First-principles data

- LuBiO$_{4}$ (P2/c): DFT (r2SCAN) zz component of the Lu electric-field-gradient tensor in its principal axis system 6.86 ×10²¹ V/m², Lu quadrupolar asymmetry parameter η$_{Q}$ 0.35, magnitude of C$_{Q}$(Lu) 579 MHz, highest-frequency Lu NQR line 122 MHz, zz component of the Bi electric-field-gradient tensor in its principal axis system -22.2 ×10²¹ V/m², Bi quadrupolar asymmetry parameter η$_{Q}$ 0.01
- AgFeF4 (Pmna): r2SCAN+U m$_{e}$* along a 23 m₀
- Cs$_{2}$Mn(SO$_{4}$)F$_{3}$ (P2$_{1}$/c): r2SCAN+U conduction-band density-of-states effective mass 18 m₀, effective density of states for electrons at room temperature 2e+21 cm⁻³, energy separation to the next conduction band of the same spin 0.00 eV, valence-band hole effective mass 8.9 m₀, effective hole mass for density of states calculations 7.7 m₀, VB effective density of states at room temperature 5.3e+20 cm⁻³
- Ag$_{2}$W$_{2}$O$_{7}$ (P$\bar{1}$): DFT (r2SCAN) elastic stiffness C24 -2.5 GPa, elastic stiffness C25 4.2 GPa, elastic stiffness C26 18.0 GPa, elastic stiffness C34 18.5 GPa, elastic stiffness C35 21.7 GPa, elastic stiffness C36 15.6 GPa
- Sr$_{2}$AgAu$_{4}$Ge$_{3}$ (P$\bar{4}$m2): DFT (r2SCAN) reflectivity (450 nm) 57 %, reflectivity (550 nm) 58 %, reflectivity (633 nm) 56 %, reflectivity (650 nm) 55 %
- CsAuP (Cmce): r2SCAN+rVV10 average Bader volume of Cs 35.5 Å^3, average Bader volume of Au 30.2 Å^3, average Bader volume of P 24.5 Å^3
- K2LaYS4 (P2/m): r2SCAN+rVV10 3p orbital population per S atom (occupied states) 4.9, S 3p-band center vs. VBM (occupied states) -1.19 eV
- ZrTiPdAg (P4mm): DFT (r2SCAN) ΔH$_{f}$ -0.33 eV/atom